Calculations on the point defect V_Ga in wurtzite GaN (charge -2, spin 1/2, about Cs symmetry, nucleus: Ga with 4 N at 1.95 to 1.96 Å, 3.49 Å from the atom with the most spin) with DD-PBE0 on HSE06 geometries (remark: the isotropic part lacks core polarization) yield an A_iso(⁶⁹Ga) of -7.51 MHz and a dipolar hyperfine coupling T(⁶⁹Ga) (A∥ = A_iso + 2T) of 0.46 MHz.

Calculations on Ge on Ga's site next to a vacancy of Ga in beta-Ga2O3 (C2/m) (charge 0, spin 1, on the Ga site with 4 O at a mean 1.84 Å and the Ga site with 4 O at a mean 1.84 Å, about C2h symmetry, nucleus: Ga with 6 O at 1.92 to 2.08 Å, 1.98 Å from the atom with the most spin, mean of 4 alike) with r2SCAN on HSE06 geometries (remark: the isotropic part lacks core polarization; in a test radical the isotropic part was over 25% off the all-electron value) yield an A_iso(⁶⁹Ga) of -45.5 MHz and a dipolar hyperfine coupling T(⁶⁹Ga) (A∥ = A_iso + 2T) of -0.27 MHz.

With r2SCAN on HSE06 geometries, we obtain for the (Li_Zn + N_O) complex in monoclinic Ga1 In1 O4 Zn1 (P2/m) (Ga and Zn ordered in rows, charge +3, spin 1/2, on the O site with 2 Ga and 2 Zn at a mean 1.99 Å, about C1 symmetry, nucleus: Ga with 5 O at 1.84 to 2.11 Å, 2.67 Å from the atom with the most spin) (remark: the isotropic part lacks core polarization; in a test radical the isotropic part was over 25% off the all-electron value) an A_iso(⁶⁹Ga) of 64.3 MHz and a dipolar hyperfine coupling T(⁶⁹Ga) (A∥ = A_iso + 2T) of 3.94 MHz.

Calculations on a vacancy of Ga in zinc-blende GaP (F-43m) (charge -2, spin 1/2, about C3v symmetry, nucleus: Ga with 4 P at 2.36 to 2.39 Å, 2.36 Å from the atom with the most spin, mean of 3 alike) with PBEsol on HSE06 geometries (remark: the isotropic part lacks core polarization) yield an A_iso(⁶⁹Ga) of -22.4 MHz and a dipolar hyperfine coupling T(⁶⁹Ga) (A∥ = A_iso + 2T) of 2.40 MHz.

Calculations on the (V_As + V_Ga) complex in cubic GaAs (charge +1, spin 1/2, about Cs symmetry, nucleus: Ga with 4 As at 2.44 to 2.48 Å, 2.45 Å from the atom with the most spin, mean of 2 alike) with PBEsol on HSE06 geometries (remark: sensitive to the k-mesh; the isotropic part lacks core polarization) yield an A_iso(⁶⁹Ga) of -4.01 MHz and a dipolar hyperfine coupling T(⁶⁹Ga) (A∥ = A_iso + 2T) of 5.50 MHz.